CaInMo2O8 in I-4 / r2SCAN+U / electron mass (in the ab plane) 3.5 m_e / electron mass (along c) 29 m_e
Au4BaGaIn2 in R-3m / r²SCAN / states at Fermi level with spin-orbit coupling 0.33 per eV per atom